[transition-state theory on rev-vdW-DF2//r²SCAN+rVV10 (no better than guessing on published processes)] clean W(110) compared with amorphous SiO₂ with an OH density of 4.1 nm⁻², initial uptake of MoOCl4 after the inhibitor (dimethylamino)trimethylsilane (100 Pa; a layer with a one-molecule gap in each cell wherever it stays), under 10 Pa of precursor (remark: this method missed its lab check on sticking probabilities; first steps on ideal surfaces, not a film's selectivity; one patch of a glass that a learned potential made; the slab has a lower form; this approach missed its lab check on selectivity; uptake on W(110) may be too high): log10 of the uptake rate on W(110) over that on SiO2 (250 °C) = 8.7